Calculated properties

| Formula | Symmetry | Case | experimental value | Method | Result |
|---|---|---|---|---|---|
| AlGaInAs3 | P63mc, no. 186 | (10-10) surface plane, 3.5 Å film | - | r2SCAN | E_vac − E_CBM 3.43 eV |
| t-zirconia | - | (100) surface plane, 5.4 Å film | bulk ZrO2 (tetragonal, P42/nmc): band gap 5.8 eV | HSE06@PBE | theoretical bandgap energy 4.51 eV |